We ran r²SCAN+rVV10 on C16H6S6 (C2/c) and found that its average net Bader charge per C atom is -0.13 e, its average net Bader charge per H atom is 0.08 e and its average net Bader charge per S atom is 0.28 e.
When CsBe4B3O9 (Pnma, orthorhombic) is calculated with DFT (r2SCAN), the average net Bader charge per Cs atom is 0.89 e, the average net Bader charge per Be atom is 1.76 e, the average net Bader charge per B atom is 2.42 e and the average net Bader charge per O atom is -1.69 e.
When CsCr2Cl6 (P-31m) is calculated with r²SCAN+U+rVV10, the average net Bader charge per Cs atom is 0.90 e, the average net Bader charge per Cr atom is 1.55 e and the average net Bader charge per Cl atom is -0.67 e.
We ran DFT (r2SCAN) on AgAsOSe (P21) and found that its average net Bader charge per Ag atom is 0.33 e, its average net Bader charge per As atom is 1.42 e, its average net Bader charge per O atom is -1.22 e and its average net Bader charge per Se atom is -0.53 e.
When Cu3TiO4 (C2/m) is calculated with r²SCAN+U, the average net Bader charge per Cu atom is 0.80 e, the average net Bader charge per Ti atom is 2.39 e and the average net Bader charge per O atom is -1.20 e.
When GeTeSe (P1) is calculated with r²SCAN+rVV10, the average net Bader charge per Ge atom is 0.70 e, the average net Bader charge per Te atom is -0.18 e and the average net Bader charge per Se atom is -0.52 e.
When Sc3Pd2Pt (P-3m1) is calculated with DFT (r2SCAN), the average net Bader charge per Sc atom is 1.63 e, the average net Bader charge per Pd atom is -1.44 e and the average net Bader charge per Pt atom is -2.00 e.
We ran DFT (r2SCAN) on strontium calcium nickel germanide (SrCaNi4Ge2) (P-6m2, hexagonal) and found that its average net Bader charge per Sr atom is 1.34 e, its average net Bader charge per Ca atom is 1.40 e, its average net Bader charge per Ni atom is -0.47 e and its average net Bader charge per Ge atom is -0.43 e.
We ran DFT (r2SCAN) on the Nb-V-W compound NbVW (P4/nmm, tetragonal) and found that its average net Bader charge per Nb atom is 0.34 e, its average net Bader charge per V atom is 0.56 e and its average net Bader charge per W atom is -0.90 e.
We ran DFT (r2SCAN) on NiCr2Te4 (Fd-3m) and found that its average net Bader charge per Ni atom is 0.16 e, its average net Bader charge per Cr atom is 0.96 e and its average net Bader charge per Te atom is -0.52 e.
We ran DFT (r2SCAN) on the V-Mo-Al compound V6MoAl (Pm-3, cubic) and found that its average net Bader charge per V atom is 0.30 e, its average net Bader charge per Mo atom is -1.40 e and its average net Bader charge per Al atom is -0.37 e.
When Nb2CoRh5 (Amm2) is calculated with DFT (r2SCAN), the average net Bader charge per Nb atom is 1.44 e, the average net Bader charge per Co atom is 0.03 e and the average net Bader charge per Rh atom is -0.58 e.
When Ta2SrLiO6F (Imma, orthorhombic) is calculated with DFT (r2SCAN), the average net Bader charge per Li atom is 0.94 e, the average net Bader charge per Sr atom is 1.68 e, the average net Bader charge per Ta atom is 3.07 e, the average net Bader charge per O atom is -1.31 e and the average net Bader charge per F atom is -0.88 e.
When Na3CeI4Br2 (C2) is calculated with r²SCAN+U, the average net Bader charge per Na atom is 0.88 e, the average net Bader charge per Ce atom is 1.92 e, the average net Bader charge per I atom is -0.74 e and the average net Bader charge per Br atom is -0.79 e.
We ran DFT (r2SCAN) on K3Bi(PO4)2 (P21/m) and found that its average net Bader charge per K atom is 0.87 e, its average net Bader charge per Bi atom is 2.14 e, its average net Bader charge per P atom is 3.85 e and its average net Bader charge per O atom is -1.55 e.
We ran DFT (r2SCAN) on Sc39N34 (P-3m1) and found that its average net Bader charge per Sc atom is 1.75 e and its average net Bader charge per N atom is -1.91 e.